r²SCAN+rVV10 gives triclinic As2F12Mg (P-1) a C45 of 4.1 GPa, a C46 of -1.3 GPa and a C56 of -4.2 GPa.
r²SCAN+rVV10 predicts that monoclinic GaSc6Te5 (C2/m) has a C44 of 52.5 GPa, a C55 of 51.5 GPa, a C66 of 40.2 GPa, a C15 of -13.8 GPa, a C25 of 14.9 GPa and a C35 of 1.2 GPa.